Calculated properties

Calculations on the etch step (*Si)3SiF + HF(g) → (*Si)2SiF2 + *SiH (HF breaking the Si-Si back bond) on Si(111), with one F on each top Si atom (1.15 nm² cell) with transition-state theory on rev-vdW-DF2//r2SCAN+rVV10 (remark: r2SCAN+rVV10 missed its lab check on barriers) yield a log10 of the reaction rate per free site (s⁻¹) from the gas at 1 Torr and 25 °C of -20.7, a log10 of the reaction rate per free site (s⁻¹) from the gas at 1 Torr and 250 °C of -10.5 and a log10 of the reaction rate per free site (s⁻¹) from the gas at 1 Torr and 600 °C of -5.0.